Computed values

Formula & System & Method & Remark & Surface stress along the cell's 6.08 Å edge (positive if tensile) [N/m] & Surface stress perpendicular to the cell's 6.08 Å edge (positive if tensile) [N/m] & Magnitude of the shear surface stress along the cell's 6.08 Å edge [N/m] \\
\hline
unsupported slab model of β-Ga$_{2}$O$_{3}$(001) built from 6 cation layers of the C2/m crystal & orientation referred to a 12.2 Å × 3.0 Å × 5.8 Å cell, 2×1 periodic cell, after adsorption of 2 H$_{2}$O per 37 Å² on each face & r2SCAN+rVV10 & not checked against measurements & -0.42 & -0.67 & 0.60 \\